{"formula": "triclinic Ca2SiAs4S10", "sg": "P-1", "case": "NM calculation", "xc": "r2SCAN meta-GGA", "calculated band gap [eV]": 1.77}
{"formula": "In4C4PH12ClF12", "sg": "Cm", "xc": "HSE06 hybrid DFT", "calculated band gap [eV]": 3.82}
{"formula": "VBN2", "sg": "R3m", "xc": "HSE06 hybrid DFT", "calculated band gap [eV]": 1.50}
{"formula": "CsMn8GaGeSe4", "sg": "P4/mmm", "xc": "HSE06 hybrid DFT", "calculated band gap [eV]": 1.09}
{"formula": "CaCuO2", "sg": "Cmmm", "xc": "HSE06 hybrid DFT", "calculated band gap [eV]": 2.91, "experiment": "CaCuO2 (P4/mmm): band gap 1.5 eV"}
{"formula": "tetragonal Y2ScNi2Bi5", "sg": "P-4m2", "xc": "r2SCAN+rVV10", "calculated band gap [eV]": 0.00}
{"formula": "monoclinic Be4SiN4", "sg": "Cm", "xc": "HSE06 hybrid DFT", "calculated band gap [eV]": 4.97}
{"formula": "monoclinic Ni2CoMoO6", "sg": "C2/m", "xc": "r2SCAN+U", "calculated band gap [eV]": 1.86}